Calculated properties

- Hf3Zr3MnTe2 (space group P-62m): r2SCAN meta-GGA formation energy -0.4 eV/atom